Simulation summary

Compound & Case & Theory & Deformation energy of the surface [eV] & Adsorbate preparation energy [eV] & ΔE$_{int}$ of the deformed adsorbate and slab [eV] & E$_{ads}$,nl (nonlocal dispersion part of the adsorption energy) [eV] \\
\hline
Ti(OiPr)4 adsorbed on bare Pd(111) & coverage 0.61 per nm², intact & r²SCAN+rVV10 & 0.08 & 0.47 & -3.06 & -1.33 \\